| compound | space group | theory | remark | ω_max(Γ) [cm⁻¹] |
|---|---|---|---|---|
| rhombohedral CaHgO2 | R-3m | HSE | without LO-TO splitting | 679 |